Compound & Theory & Remark & (+/0) thermodynamic transition level above the valence band edge [eV] & (+/0) thermodynamic transition level below the conduction band edge [eV] & (+1/0) charge transition level relative to the vacuum level [eV] \\
\hline
I substitutional at the Se site of freestanding single-layer InSe & HSE06 & a shallow level, mostly set by the cell's size; depends on the cell's size; such values missed their lab check & 1.89 & 0.38 & -4.54 \\